Simulation summary

| Crystal | Space group | Functional | Cell volume per atom [Å³/atom] |
|---|---|---|---|
| Ga3NiLa2 | Fmmm | r²SCAN | 23 |
| In2RhHf6 | P-62m | r²SCAN | 21 |